Simulation summary

cubic NaBaLaWO6 (space group F-43m, cubic) was studied in DD-PBE0, where its computed band gap Eg equals 4.3 eV.
Within r²SCAN, monoclinic Na4AuBr2Cl (space group P2/m, monoclinic) is found to have a ⟨d⟩ from the Na site to its 6 NNs of 2.941 Å.